DFT results

We ran r2SCAN on Zr₃GaN [Cmcm] and found that its a-axis resistivity at 300 K is 17 micro-ohm cm, its b-axis resistivity at 300 K is 91 micro-ohm cm and its electrical resistivity along the c axis at 300 K is 46 micro-ohm cm.